Relaxed structures from a DFT study of an As vacancy near the interface of pseudomorphic Al0.25Ga0.75As on GaAs(001)

They can include metastable forms and reference structures, such as a clean host or a free molecule. Learned potentials proposed many of the starting structures, and made any amorphous part.

A periodic cell (Al24As191Ga168, charge +1), relaxed in HSE06:
383
Lattice="11.3359 11.3359 0 -11.3359 11.3359 0 0 0 34.0223" pbc="T T T"
As 1.415 1.415 0.694
As -1.417 4.252 0.693
As 4.253 4.252 0.695
As -4.253 7.083 0.694
As 1.415 7.085 0.694
As 7.083 7.083 0.694
As -7.083 9.919 0.695
As -1.415 9.921 0.695
As 4.251 9.921 0.692
As 9.919 9.919 0.692
As -4.25 12.751 0.697
As 1.415 12.751 0.694
As 7.081 12.751 0.691
As -1.415 15.587 0.695
As 4.251 15.587 0.692
As 1.415 18.417 0.694
Ga 0.001 2.835 2.112
Ga -2.832 5.669 2.114
Ga 2.836 5.67 2.113
Ga -5.665 8.502 2.115
Ga 0.003 8.504 2.116
Ga 5.67 8.503 2.112
Ga -8.5 11.336 2.113
Ga -2.829 11.337 2.118
Ga 2.836 11.337 2.114
Ga 8.503 11.337 2.111
Ga -5.665 14.171 2.115
Ga 0.003 14.17 2.116
Ga 5.669 14.17 2.113
Ga -2.832 17.005 2.114
Ga 2.836 17.003 2.114
Ga 0.001 19.838 2.112
As -1.413 1.415 3.53
As -4.248 4.25 3.532
As 1.42 4.252 3.531
As -7.079 7.082 3.534
As -1.412 7.084 3.533
As 4.256 7.085 3.533
As -9.915 9.918 3.531
As -4.246 9.918 3.535
As 1.421 9.921 3.536
As 7.088 9.92 3.531
As -7.08 12.752 3.532
As -1.409 12.751 3.539
As 4.256 12.752 3.533
As -4.246 15.588 3.535
As 1.422 15.586 3.535
As -1.412 18.42 3.532
Ga -2.828 2.833 4.946
Ga 0.006 5.668 4.949
Ga -8.496 8.501 4.947
Ga -11.33 11.336 4.946
Ga -5.662 11.336 4.949
Ga 5.675 11.337 4.949
Ga -8.496 14.171 4.946
Ga 0.007 17.005 4.95
Ga -2.827 19.84 4.947
Ga -5.661 5.666 4.952
Ga -2.827 8.501 4.952
Ga 2.842 8.504 4.95
Ga 0.011 11.337 4.96
Ga -2.826 14.172 4.951
Ga 2.842 14.17 4.952
Ga -5.66 17.007 4.951
As -1.409 4.249 6.367
As -4.241 7.081 6.372
As 1.425 7.085 6.368
As -7.077 9.917 6.367
As -1.408 9.916 6.374
As 4.262 9.92 6.371
As -9.911 12.752 6.366
As -4.243 12.752 6.369
As 1.433 12.754 6.381
As 7.095 12.752 6.368
As -7.078 15.587 6.367
As -1.408 15.589 6.372
As 4.261 15.584 6.373
As -4.241 18.424 6.371
As 1.426 18.42 6.369
As -1.408 21.255 6.367
Ga 0.009 2.832 7.782
Ga -2.822 5.662 7.788
Ga 2.844 5.67 7.782
Ga -5.66 8.5 7.785
Ga 0.012 8.498 7.789
Ga 5.683 8.508 7.788
Ga -8.494 11.335 7.781
Ga -2.826 11.336 7.785
Ga 2.858 11.337 7.797
Ga 8.515 11.338 7.783
Ga -5.658 14.172 7.782
Ga 0.012 14.176 7.79
Ga 5.682 14.167 7.789
Ga -2.821 17.011 7.788
Ga 2.844 17.003 7.785
Ga 0.011 19.839 7.783
As -1.404 1.416 9.206
As -4.233 4.243 9.212
As 1.428 4.249 9.201
As -7.073 7.081 9.206
As -1.403 7.076 9.211
As 4.262 7.089 9.202
As -9.905 9.917 9.204
As -4.241 9.915 9.205
As 1.429 9.92 9.207
As 7.105 9.923 9.211
As 4.285 12.747 9.224
As -7.075 12.752 9.201
As -1.407 12.753 9.204
As -4.24 15.59 9.202
As 1.43 15.592 9.213
As -1.402 18.428 9.211
Ga -2.816 2.826 10.632
Ga -5.655 5.66 10.619
Ga 0.014 5.655 10.627
Ga -8.491 8.497 10.62
Ga -2.823 8.496 10.618
Ga 2.855 8.511 10.618
Ga -11.321 11.334 10.617
Ga -5.662 11.332 10.616
Ga 0.01 11.337 10.62
Ga -8.491 14.169 10.613
Ga -2.819 14.177 10.615
Ga 2.851 14.166 10.618
Ga -5.65 17.015 10.614
Ga 0.017 17.017 10.631
Ga -2.812 19.85 10.63
Ga 5.719 11.342 10.653
As -4.235 7.075 12.038
As 1.424 7.095 12.035
As -7.071 9.911 12.04
As -1.411 9.918 12.036
As 4.27 9.927 12.043
As -4.236 12.749 12.029
As -9.904 12.752 12.038
As 1.426 12.755 12.036
As -7.073 15.593 12.03
As -1.404 15.592 12.039
As 4.272 15.573 12.038
As -4.235 18.429 12.039
As -1.395 4.233 12.059
As 7.159 12.74 12.099
As 1.434 18.434 12.061
As -1.387 21.263 12.059
Ga 2.868 5.701 13.433
Ga -8.517 11.306 13.443
Ga -5.634 14.19 13.429
Ga 2.847 16.985 13.447
Ga -0.003 2.785 13.477
Ga -2.823 5.654 13.455
Ga -5.657 8.485 13.451
Ga 0.007 8.509 13.455
Ga 5.7 8.523 13.451
Ga -2.826 11.334 13.455
Ga 2.845 11.343 13.451
Ga 0.008 14.17 13.453
Ga 5.692 14.16 13.457
Ga -2.815 17.015 13.451
Ga 0.018 19.859 13.488
Ga 8.616 11.345 13.552
As -7.048 12.712 14.84
As -4.217 4.227 14.881
As 1.393 4.282 14.853
As -1.416 7.088 14.87
As 4.269 7.109 14.871
As -9.892 9.935 14.931
As -4.249 9.914 14.866
As 1.421 9.931 14.868
As 7.116 9.932 14.888
As -1.414 12.754 14.869
As 4.262 12.754 14.873
As -4.235 15.595 14.87
As 1.423 15.582 14.872
As -1.399 18.422 14.88
As 4.28 18.38 14.859
As -1.223 1.357 15.055
Ga -8.25 14.403 16.046
Ga 0.017 5.715 16.304
Ga 5.708 5.709 16.27
Ga -2.834 8.506 16.29
Ga 2.848 8.53 16.28
Ga -5.657 11.307 16.312
Ga 0.002 11.343 16.288
Ga 5.677 11.34 16.289
Ga 8.534 14.117 16.274
Ga -2.828 14.168 16.288
Ga 2.838 14.166 16.287
Ga 0.012 16.999 16.295
Ga 5.687 16.976 16.291
Ga 2.87 19.796 16.26
Ga -2.788 19.864 16.289
Ga -10.966 11.392 16.651
As -1.448 4.289 17.675
As 4.28 4.288 17.735
As -4.28 7.11 17.699
As 1.415 7.13 17.706
As -7.145 9.939 17.686
As -1.424 9.93 17.702
As 4.258 9.93 17.71
As -4.257 12.754 17.7
As 1.416 12.755 17.706
As 7.088 12.754 17.711
As -1.417 15.583 17.704
As 4.251 15.583 17.707
As -4.224 18.444 17.713
As 1.416 18.424 17.706
As -1.356 21.275 17.723
Ga -8.876 11.388 18.757
Ga -2.875 5.711 19.142
Ga 2.818 5.717 19.105
Ga -5.715 8.531 19.124
Ga -0.015 8.53 19.133
Ga 5.667 8.506 19.122
Ga -2.845 11.341 19.122
Ga 2.831 11.343 19.123
Ga 8.489 11.306 19.098
Ga -5.702 14.116 19.138
Ga -0.005 14.166 19.125
Ga 5.66 14.167 19.123
Ga -2.854 16.975 19.121
Ga 2.821 17 19.116
Ga -0.037 19.796 19.152
Ga -0.256 3.069 19.365
As -7.282 12.688 20.355
As -1.433 7.107 20.545
As 4.249 7.087 20.543
As -4.284 9.936 20.528
As 1.411 9.932 20.546
As 7.082 9.916 20.547
As -1.428 12.752 20.541
As 4.248 12.753 20.545
As -4.287 15.563 20.532
As 1.409 15.584 20.541
As 7.068 15.596 20.543
As 4.234 18.422 20.533
As 1.386 21.272 20.483
As 1.44 4.281 20.558
As 9.88 12.714 20.57
As -1.447 18.379 20.555
Ga -8.52 8.525 21.924
Al -5.784 11.35 21.857
Ga -8.499 14.118 21.938
Al -0.028 5.697 21.973
Al 5.654 5.654 21.955
Ga -2.867 8.523 21.961
Ga 2.826 8.51 21.959
Al -0.012 11.343 21.959
Al 5.66 11.335 21.956
Ga -2.86 14.16 21.956
Ga 2.825 14.17 21.961
Ga 8.466 14.191 21.987
Al -0.013 16.986 21.963
Al 5.649 17.015 21.959
Ga -2.846 19.822 21.963
Al 0.011 22.646 21.964
As -4.329 12.737 23.31
As 1.398 18.433 23.349
As 1.397 1.413 23.372
As 4.229 4.235 23.351
As -1.425 4.261 23.379
As -4.27 7.091 23.37
As 1.406 7.093 23.374
As 7.064 7.073 23.372
As -7.111 9.932 23.35
As -1.435 9.93 23.366
As 4.247 9.922 23.374
As 9.906 9.915 23.369
As 7.066 12.747 23.382
As 1.405 12.753 23.373
As -1.437 15.576 23.371
As 4.24 15.594 23.371
Ga -0.012 2.834 24.799
Ga -2.852 5.68 24.798
Ga 2.818 5.656 24.785
Ga -5.691 8.514 24.781
Ga -0.021 8.511 24.794
Ga 5.656 8.496 24.794
Ga -8.518 11.334 24.794
Ga -2.886 11.342 24.759
Ga 2.823 11.338 24.792
Ga 8.495 11.332 24.797
Ga -5.686 14.162 24.78
Ga -0.018 14.166 24.794
Ga 5.651 14.178 24.798
Ga -2.848 16.997 24.793
Ga 2.816 17.017 24.781
Ga -0.012 19.834 24.791
As 1.403 4.252 26.213
As -1.427 7.088 26.212
As 4.238 7.074 26.204
As -4.274 9.925 26.203
As 1.403 9.923 26.208
As 7.072 9.917 26.21
As -1.451 12.745 26.189
As -7.098 12.75 26.208
As 4.242 12.752 26.211
As 9.91 12.751 26.213
As -4.272 15.58 26.202
As 1.401 15.594 26.201
As 7.072 15.593 26.212
As -1.428 18.416 26.207
As 4.237 18.426 26.202
As 1.401 21.255 26.211
Ga 2.825 2.832 27.631
Al -0.011 5.67 27.629
Al 5.656 5.663 27.624
Ga -2.85 8.509 27.625
Ga 2.821 8.498 27.624
Ga 8.493 8.5 27.628
Al -5.682 11.338 27.628
Al -0.024 11.338 27.614
Al 5.659 11.336 27.627
Al 11.327 11.336 27.631
Ga -2.849 14.167 27.623
Ga 2.82 14.176 27.623
Ga 8.491 14.172 27.631
Al -0.011 17.004 27.626
Al 5.654 17.012 27.623
Ga 2.823 19.839 27.63
As 1.407 1.414 29.045
As -1.423 4.254 29.043
As 4.244 4.252 29.044
As -4.264 7.086 29.04
As 1.406 7.082 29.043
As 7.073 7.079 29.038
As -7.093 9.921 29.043
As -1.427 9.922 29.039
As 4.243 9.918 29.037
As 9.912 9.919 29.043
As -4.264 12.75 29.042
As 1.398 12.752 29.03
As 7.074 12.75 29.042
As -1.426 15.586 29.037
As 4.243 15.592 29.038
As 1.405 18.418 29.041
Ga -0.006 2.835 30.466
Ga -2.842 5.671 30.462
Ga 2.827 5.668 30.465
Ga -5.675 8.504 30.465
Ga -0.009 8.504 30.462
Ga 5.66 8.501 30.46
Ga -8.508 11.336 30.467
Ga -2.842 11.337 30.464
Ga 2.822 11.337 30.454
Ga 8.495 11.336 30.464
Ga -5.675 14.17 30.466
Ga -0.009 14.17 30.46
Ga 5.659 14.172 30.461
Ga -2.841 17.002 30.461
Ga 2.827 17.005 30.463
Ga -0.006 19.837 30.465
As 1.41 4.253 31.884
As -1.42 7.084 31.882
As 4.249 7.082 31.882
As -4.258 9.921 31.884
As 1.409 9.922 31.879
As 7.077 9.919 31.881
As -7.087 12.75 31.886
As 4.245 12.75 31.876
As -1.42 12.75 31.882
As 9.916 12.75 31.883
As -4.257 15.588 31.884
As 1.409 15.587 31.88
As 7.077 15.59 31.881
As -1.42 18.416 31.881
As 4.248 18.418 31.883
As 1.41 21.256 31.884
Al -0.003 0.001 33.3
Ga -2.838 2.836 33.297
Ga 2.832 2.835 33.3
Al -5.671 5.669 33.3
Al -0.003 5.67 33.3
Al 5.666 5.669 33.3
Ga -8.504 8.502 33.3
Ga -2.836 8.503 33.3
Ga 2.831 8.504 33.297
Ga 8.499 8.502 33.297
Al -5.669 11.337 33.303
Al -0.003 11.337 33.3
Al 5.663 11.337 33.296
Ga -2.836 14.17 33.3
Ga 2.83 14.17 33.297
Al -0.003 17.003 33.3

A periodic cell (Al24As191Ga168, net moment 1 μB), relaxed in HSE06:
383
Lattice="11.3359 11.3359 0 -11.3359 11.3359 0 0 0 34.0223" pbc="T T T"
As 1.415 1.415 0.694
As -1.417 4.253 0.693
As 4.253 4.253 0.694
As -4.253 7.083 0.694
As 1.415 7.085 0.694
As 7.083 7.083 0.693
As -7.083 9.919 0.695
As -1.415 9.921 0.695
As 4.252 9.921 0.692
As 9.919 9.919 0.692
As -4.251 12.751 0.697
As 1.415 12.751 0.694
As 7.081 12.751 0.69
As -1.415 15.587 0.695
As 4.251 15.587 0.692
As 1.415 18.418 0.694
Ga 0.002 2.835 2.114
Ga -2.832 5.669 2.116
Ga 2.836 5.67 2.116
Ga -5.666 8.502 2.117
Ga 0.003 8.504 2.118
Ga 5.67 8.504 2.114
Ga -8.5 11.337 2.115
Ga -2.829 11.337 2.12
Ga 2.836 11.337 2.116
Ga 8.503 11.337 2.112
Ga -5.665 14.172 2.117
Ga 0.003 14.17 2.118
Ga 5.669 14.171 2.114
Ga -2.832 17.005 2.116
Ga 2.836 17.004 2.116
Ga 0.001 19.839 2.114
As -1.413 1.416 3.531
As -4.248 4.251 3.533
As 1.42 4.252 3.533
As -7.08 7.083 3.535
As -1.412 7.084 3.535
As 4.256 7.085 3.535
As -9.916 9.919 3.533
As -4.247 9.919 3.536
As 1.422 9.921 3.537
As 7.088 9.92 3.532
As -7.08 12.752 3.534
As -1.409 12.752 3.541
As 4.256 12.752 3.535
As -4.247 15.589 3.536
As 1.421 15.587 3.536
As -1.412 18.421 3.534
Ga -2.828 2.834 4.951
Ga -5.661 5.667 4.956
Ga 0.006 5.668 4.953
Ga -8.497 8.503 4.952
Ga -2.827 8.501 4.955
Ga 2.842 8.504 4.955
Ga -11.33 11.337 4.952
Ga -5.662 11.337 4.954
Ga 0.012 11.338 4.963
Ga 5.676 11.338 4.953
Ga -8.497 14.171 4.952
Ga -2.827 14.173 4.956
Ga 2.842 14.171 4.955
Ga -5.661 17.007 4.956
Ga 0.006 17.006 4.954
Ga -2.828 19.84 4.952
As -1.408 4.249 6.37
As -4.242 7.082 6.375
As 1.426 7.084 6.371
As -7.078 9.918 6.371
As -1.408 9.917 6.375
As 4.263 9.92 6.373
As -9.911 12.753 6.37
As -4.245 12.754 6.372
As 1.433 12.755 6.383
As 7.096 12.752 6.372
As -7.078 15.588 6.371
As -1.409 15.591 6.375
As 4.261 15.584 6.376
As -4.241 18.425 6.374
As 1.425 18.422 6.372
As -1.408 21.256 6.371
Ga 0.01 2.834 7.791
Ga -2.822 5.663 7.794
Ga 2.843 5.669 7.792
Ga -5.66 8.501 7.79
Ga 0.012 8.499 7.794
Ga 5.682 8.508 7.796
Ga -8.493 11.337 7.79
Ga -2.826 11.337 7.79
Ga 2.858 11.338 7.802
Ga 8.517 11.339 7.793
Ga -5.661 14.172 7.792
Ga 0.011 14.176 7.796
Ga 5.683 14.168 7.795
Ga -2.822 17.011 7.796
Ga 2.844 17.004 7.791
Ga 0.011 19.842 7.792
As -1.401 1.416 9.213
As -4.232 4.241 9.215
As 1.429 4.249 9.209
As -7.075 7.083 9.21
As -1.401 7.076 9.213
As 4.262 7.089 9.208
As -9.907 9.921 9.21
As -4.242 9.918 9.207
As 1.429 9.922 9.208
As 7.106 9.923 9.216
As 4.287 12.746 9.228
As -7.077 12.754 9.21
As -1.411 12.757 9.207
As -4.243 15.592 9.208
As 1.43 15.592 9.216
As -1.403 18.429 9.216
Ga -2.812 2.828 10.642
Ga -5.655 5.662 10.622
Ga 0.016 5.658 10.638
Ga -8.49 8.502 10.629
Ga -2.823 8.497 10.62
Ga 2.849 8.508 10.627
Ga -11.312 11.344 10.636
Ga -5.658 11.336 10.626
Ga 0.008 11.339 10.621
Ga -8.495 14.168 10.633
Ga -2.829 14.174 10.627
Ga 2.851 14.165 10.622
Ga -5.657 17.01 10.627
Ga 0.016 17.016 10.638
Ga -2.813 19.85 10.642
Ga 5.722 11.342 10.663
As 4.258 4.258 12.043
As -4.234 7.075 12.038
As 1.43 7.091 12.044
As -7.072 9.917 12.044
As -1.412 9.923 12.035
As 4.27 9.926 12.045
As -4.253 12.761 12.045
As 1.425 12.755 12.039
As -1.409 15.592 12.042
As 4.274 15.571 12.039
As -4.237 18.428 12.044
As -1.389 4.23 12.065
As 7.168 12.737 12.107
As -9.902 12.755 12.062
As 1.433 18.433 12.063
As -1.385 21.265 12.064
Ga -5.655 8.491 13.45
Ga 2.848 16.984 13.449
Ga 0.021 2.819 13.514
Ga -2.816 5.657 13.454
Ga 2.852 5.677 13.465
Ga 0.006 8.509 13.451
Ga 5.696 8.52 13.461
Ga -8.477 11.333 13.474
Ga -2.834 11.338 13.451
Ga 2.844 11.341 13.454
Ga -5.677 14.176 13.472
Ga 0.003 14.169 13.457
Ga 5.698 14.16 13.461
Ga -2.823 17.009 13.461
Ga 0.021 19.861 13.496
Ga 8.634 11.351 13.573
As -4.207 4.223 14.882
As 1.447 4.252 14.892
As -1.416 7.095 14.868
As 4.267 7.105 14.872
As -9.878 9.934 14.921
As -4.253 9.921 14.865
As 1.42 9.929 14.868
As 7.12 9.931 14.889
As -7.11 12.778 14.899
As -1.421 12.756 14.87
As 4.263 12.753 14.873
As -4.248 15.595 14.874
As 1.421 15.583 14.873
As -1.403 18.422 14.881
As 4.285 18.377 14.856
As -1.193 1.351 15.073
Ga 0.037 5.699 16.26
Ga 5.673 5.681 16.285
Ga -2.837 8.512 16.283
Ga 2.844 8.52 16.282
Ga -5.688 11.334 16.268
Ga -0.002 11.342 16.283
Ga 5.68 11.337 16.29
Ga 8.551 14.111 16.274
Ga -2.846 14.166 16.291
Ga 2.838 14.166 16.286
Ga 0.007 17 16.297
Ga 5.693 16.974 16.286
Ga 2.873 19.795 16.256
Ga -2.799 19.853 16.299
Ga 2.73 2.757 16.403
Ga -10.92 11.36 16.686
As -1.443 4.305 17.662
As 4.239 4.256 17.682
As -4.281 7.113 17.696
As 1.416 7.114 17.702
As -7.138 9.942 17.671
As -1.426 9.932 17.701
As 4.258 9.928 17.707
As -4.281 12.756 17.696
As 1.414 12.755 17.704
As 7.093 12.754 17.709
As -1.423 15.581 17.702
As 4.252 15.583 17.705
As -4.238 18.432 17.706
As 1.413 18.425 17.704
As -1.364 21.264 17.72
Ga -8.919 11.366 18.697
Ga -2.869 5.714 19.13
Ga 2.858 5.7 19.081
Ga -5.72 8.537 19.112
Ga -0.008 8.524 19.117
Ga 5.674 8.505 19.119
Ga -2.858 11.348 19.106
Ga 2.832 11.341 19.118
Ga 8.498 11.306 19.094
Ga -5.739 14.147 19.113
Ga -0.01 14.167 19.12
Ga 5.664 14.167 19.118
Ga -2.864 16.974 19.118
Ga 2.82 17.002 19.111
Ga -0.044 19.794 19.156
Ga -0.222 3.088 19.331
As -7.303 12.679 20.323
As -4.262 4.261 20.536
As -1.433 7.111 20.539
As 4.251 7.093 20.541
As -4.289 9.94 20.521
As 1.41 9.931 20.54
As 7.085 9.92 20.546
As 9.906 12.723 20.544
As -1.434 12.751 20.535
As 4.25 12.753 20.541
As -4.295 15.557 20.526
As 1.408 15.584 20.538
As 4.234 18.423 20.53
As 1.387 21.264 20.486
As 1.451 4.299 20.554
As -1.451 18.371 20.555
Al -5.802 11.358 21.833
Al 5.655 5.656 21.946
Ga -2.869 8.527 21.949
Al -0.015 11.343 21.95
Ga -8.5 14.112 21.915
Ga -2.867 14.16 21.946
Al 5.651 17.015 21.95
Ga 2.81 19.856 21.922
Ga -2.854 2.853 21.966
Al -0.024 5.701 21.963
Ga 2.829 8.512 21.951
Al 5.663 11.335 21.952
Ga 2.825 14.17 21.954
Al -0.016 16.982 21.961
Ga -2.845 19.82 21.957
Al 0.013 22.645 21.953
As 4.227 4.232 23.34
As -7.111 9.932 23.342
As -4.337 12.734 23.3
As 1.398 1.414 23.365
As -1.421 4.262 23.371
As -4.27 7.092 23.364
As 1.407 7.097 23.37
As 7.064 7.072 23.37
As -1.437 9.93 23.361
As 4.248 9.924 23.371
As 9.907 9.917 23.364
As 1.403 12.752 23.369
As 7.076 12.751 23.371
As -1.44 15.571 23.369
As 4.242 15.594 23.366
As 1.397 18.426 23.35
Ga -2.892 11.343 24.748
Ga -0.01 2.833 24.79
Ga -2.85 5.679 24.788
Ga 2.819 5.654 24.773
Ga -5.692 8.516 24.771
Ga -0.021 8.513 24.787
Ga 5.656 8.496 24.789
Ga -8.518 11.334 24.784
Ga 2.824 11.339 24.786
Ga 8.496 11.332 24.79
Ga -5.689 14.163 24.768
Ga -0.02 14.164 24.789
Ga 5.657 14.179 24.787
Ga -2.848 16.997 24.788
Ga 2.816 17.013 24.778
Ga -0.012 19.835 24.784
As 1.403 4.253 26.208
As -1.427 7.088 26.207
As 4.237 7.073 26.199
As -4.275 9.925 26.198
As 1.402 9.924 26.205
As 7.072 9.918 26.206
As -1.454 12.742 26.185
As -7.098 12.75 26.203
As 4.245 12.754 26.205
As 9.911 12.751 26.209
As -4.273 15.579 26.197
As 1.4 15.591 26.2
As 7.074 15.594 26.207
As -1.428 18.416 26.204
As 4.238 18.426 26.198
As 1.401 21.255 26.206
Ga 2.825 2.832 27.624
Al -0.011 5.67 27.623
Al 5.655 5.663 27.618
Ga -2.85 8.509 27.618
Ga 2.821 8.498 27.618
Ga 8.493 8.5 27.623
Al -5.683 11.338 27.622
Al -0.026 11.339 27.61
Al 5.659 11.337 27.622
Al 11.327 11.336 27.625
Ga -2.85 14.167 27.617
Ga 2.822 14.175 27.618
Ga 8.492 14.173 27.625
Al -0.011 17.004 27.622
Al 5.655 17.012 27.618
Ga 2.823 19.839 27.623
As 1.407 1.415 29.042
As -1.423 4.254 29.04
As 4.244 4.251 29.04
As -4.263 7.086 29.037
As 1.406 7.083 29.04
As 7.072 7.079 29.035
As -7.093 9.921 29.04
As -1.427 9.922 29.037
As 4.243 9.918 29.033
As 9.913 9.92 29.04
As -4.264 12.75 29.04
As 1.398 12.751 29.027
As 7.075 12.751 29.039
As -1.427 15.586 29.034
As 4.244 15.592 29.035
As 1.406 18.418 29.039
Ga -0.006 2.836 30.462
Ga -2.842 5.672 30.459
Ga 2.827 5.668 30.461
Ga -5.675 8.505 30.462
Ga -0.009 8.504 30.459
Ga 5.66 8.501 30.457
Ga -8.508 11.337 30.463
Ga -2.842 11.337 30.461
Ga 2.822 11.337 30.451
Ga 8.495 11.337 30.461
Ga -5.675 14.17 30.462
Ga -0.009 14.17 30.456
Ga 5.66 14.173 30.458
Ga -2.842 17.002 30.458
Ga 2.827 17.005 30.46
Ga -0.006 19.838 30.461
As 1.41 4.254 31.883
As -1.42 7.084 31.881
As 4.248 7.083 31.881
As -4.258 9.922 31.883
As 1.409 9.922 31.878
As 7.077 9.92 31.879
As 4.245 12.75 31.874
As -7.087 12.75 31.884
As -1.419 12.751 31.881
As 9.916 12.751 31.881
As -4.258 15.588 31.882
As 1.409 15.588 31.879
As 7.077 15.59 31.88
As -1.42 18.416 31.88
As 4.248 18.419 31.881
As 1.41 21.256 31.883
Al -0.003 0.001 33.3
Ga -2.837 2.836 33.297
Ga 2.832 2.835 33.3
Al -5.671 5.669 33.3
Al -0.003 5.671 33.3
Al 5.666 5.669 33.299
Ga -8.504 8.503 33.3
Ga -2.836 8.504 33.3
Ga 2.831 8.504 33.297
Ga 8.499 8.502 33.296
Al -5.669 11.337 33.303
Al -0.003 11.338 33.299
Al 5.663 11.337 33.295
Ga -2.836 14.171 33.299
Ga 2.83 14.17 33.296
Al -0.003 17.004 33.299
